Calculated properties

r2SCAN+U+rVV10 predicts that Mg4VO5 (I4/m) has a density of 4.02 g/cm³ and an energy relative to the most stable decomposition products of 11 meV per atom.

Experiment gives GeS (Pnma) a cohesive energy of 715 kJ/mol (heats of formation). Experiment gives GeS (amorphous) a density of 3.31 g/cm³. r2SCAN+rVV10 predicts that GeS (Cmcm, #63) has a density of 4.33 g/cm³, an energy relative to the most stable decomposition products of 88 meV per atom and a cohesion energy of 3.78 eV atom⁻¹.

r2SCAN+rVV10 predicts that CaSnF6 (Fm-3m, #225) has a density of 3.05 g/cm³, an energy relative to the most stable decomposition products of 15 meV per atom and a cohesion energy of 4.71 eV atom⁻¹.

r²SCAN predicts that Zr2RhAu3 (P4mm, #99) has a density of 13.37 g/cm³, an energy relative to the most stable decomposition products of -15 meV per atom, a cohesion energy of 5.23 eV atom⁻¹ and an electronic density of states at the Fermi level N(EF) of 0.52 per eV per atom.